DFT results

[PBEsol ΔSCF on r2SCAN+rVV10 geometries] pristine (110) facet of rutile-type TiO2, surface Ti atom (bonded to 5 O, and to Si of the adsorbate; 1.2 Å below the adsorbate-free surface's top heavy atom) beside the adsorbed product of the step Si2Cl6 → SiCl3* + SiCl3* (SiCl3 = trichlorosilyl), adsorbed at an areal density of 0.87/nm² (remark: its lab check passed, but had no case like this; its calibration, in a metal, may not carry over; the product may have lower forms; less sure for a transition metal in a compound): binding energy E_b of the titanium 2p3/2 level with respect to the vacuum level of the surface without adsorbates (calibrated to one measured line) = 462.89 eV
[PBEsol ΔSCF on r2SCAN+rVV10 geometries] pristine titanium (0001) substrate, surface Ti atom (bonded to 9 Ti, and to 2 N of the adsorbate; 0.2 Å above the adsorbate-free surface's top heavy atom) beside the adsorbed product of the step N2H4 → NHNH2* + H* (N2H4 dissociates at a bond to H), adsorbed at an areal density of 0.84/nm² (remark: its lab check passed, but had no case like this; the product may have lower forms): E_B(Ti 2p3/2) (E_F = 0, calibrated to one experimental line) = 453.85 eV, Ti 2p3/2 binding energy shift relative to the substrate peak = 0.11 eV
[HSE06 ΔSCF on r2SCAN+rVV10 geometries] amorphous Ta2O5 with 4.7 OH groups/nm², Ti atom (in C4H12N2Ti; bonded to 2 N, and to 3 O of the surface) of the adsorbed product of the step O-H* + O-Ti(NMe2)3* → (O)2Ti(NMe2)2* + HNMe2 (earlier: Ti(NMe2)4 binds at O-H and loses NMe2 as HNMe2), adsorbed at an areal density of 0.79/nm² (remark: its lab check passed, but had no case like this; one small patch, and a learned potential made the glass; the surface is metastable, as it has a lower form; its calibration, in a metal, may not carry over; the product may have lower forms; less sure for a transition metal in a compound): binding energy E_b of the titanium 2p3/2 level with respect to the vacuum level of the surface without adsorbates (calibrated to one measured line) = 460.97 eV
[PBEsol ΔSCF on r2SCAN+rVV10 geometries] bare TiN(100), surface Ti atom (bonded to 5 N, and to Cl and Ti of the adsorbate; level with the adsorbate-free surface's top heavy atom) beside the adsorbed product of the step TiCl4 → TiCl3* + Cl*, coverage 0.86 per nm² (remark: its lab check passed, but had no case like this; not fully relaxed in its magnetic state; its calibration, in a metal, may not carry over; the product may have lower forms): E_B(Ti 2p3/2) (E_F = 0, calibrated to one experimental line) = 454.67 eV
[PBEsol ΔSCF on r2SCAN+rVV10 geometries] clean C54 TiSi2(001) surface, surface Ti atom (bonded to 7 Si, and to O and C of the adsorbate; level with the adsorbate-free surface's top heavy atom) beside reacted Mo(CO)6 (split into C6MoO5 (on Si and Ti) and O (on Si and Ti)), adsorbed at an areal density of 0.64/nm² (remark: its lab check passed, but had no case like this; the thin slab distorts; the surface is metastable, as it has a lower form; its calibration, in a metal, may not carry over; other products may be lower): E_B(Ti 2p3/2) (E_F = 0, calibrated to one experimental line) = 454.00 eV
[HSE06 ΔSCF on r2SCAN+rVV10 geometries] fluorinated wurtzite ZnO(10-10) with 11.9 F per nm², Ti atom (in Cl3Ti; bonded to 3 Cl, and to O and F of the surface) of reacted TiCl4 (split into Cl3Ti (on F, O and Zn) and Cl (on Zn)), adsorbed at an areal density of 0.75/nm² (remark: its lab check passed, but had no case like this; the surface is metastable, as it has a lower form; its calibration, in a metal, may not carry over; other products may be lower; less sure, as electrons probably drifted into a level that the hole pulls down; less sure for a transition metal in a compound): binding energy E_b of the titanium 2p3/2 level with respect to the vacuum level of the surface without adsorbates (calibrated to one measured line) = 465.26 eV
[HSE06 ΔSCF on r2SCAN+rVV10 geometries] OH-covered 4H-SiC (0001) face (one OH per topmost silicon atom), Ti atom (in C6H18N3Ti; bonded to 3 N, and to O of the surface) of the adsorbed product of the step O-H* + Ti(NMe2)4 → O-Ti(NMe2)3* + HNMe2, adsorbed at an areal density of 1.02/nm² (remark: its lab check passed, but had no case like this; an idealized termination; its calibration, in a metal, may not carry over; the product may have lower forms; less sure for a transition metal in a compound): binding energy E_b of the titanium 2p3/2 level with respect to the vacuum level of the surface without adsorbates (calibrated to one measured line) = 461.30 eV
[RPBE ΔSCF on r2SCAN+rVV10 geometries] pristine cobalt (0001) substrate, Ti atom (in Cl3Ti; bonded to 3 Cl, and to 2 Co of the surface) of the adsorbed product of the step TiCl4 → TiCl3* + Cl*, adsorbed at an areal density of 1.19/nm² (remark: its lab check passed, but had no case like this; its calibration, in a metal, may not carry over; the product may have lower forms; about the mean of a spin-split line; less sure for a transition metal in a compound): E_B(Ti 2p3/2) (E_F = 0, calibrated to one experimental line) = 454.68 eV
[PBEsol ΔSCF on r2SCAN geometries] monoclinic HfO2(010) slab contacted on both sides by TiN(001), with a surplus of 3.7 O atoms nm⁻², Ti atom (bonded to 5 N at 2.02 to 2.21 Å and 1 H at 2.10 Å; bonded to the added H; in the electrode's outer plane) at H on O's site (2.0 Å into the monoclinic HfO2(010) from the electrode's outer plane) in a stack (remark: atoms' shifts narrowly missed their lab check; one small model of the interface): Ti 2p3/2 core-electron binding energy (CEBE) from the Fermi level, with one-line calibration to experiment = 455.65 eV, Ti 2p core-electron binding energy (CEBE) minus its mean inside the electrode without the defect = 0.22 eV, initial-state contribution to the Ti 2p core-level shift relative to the mean line position inside the electrode without the defect = 0.21 eV, final-state shift ΔE_final(Ti 2p) from the defect-free electrode-interior average = 0.01 eV
[HSE06 ΔSCF on r2SCAN+rVV10 geometries] hydroxylated monoclinic HfO2(-111), with 2.3 terminal OH and 2.3 bridging OH per nm², Ti atom (bonded to 4 O, and to 2 O of the surface) of intact adsorbed Ti(OiPr)4, coverage 0.57 per nm² (remark: its lab check passed, but had no case like this; its calibration, in a metal, may not carry over; less sure for a transition metal in a compound): binding energy E_b of the titanium 2p3/2 level with respect to the vacuum level of the surface without adsorbates (calibrated to one measured line) = 462.80 eV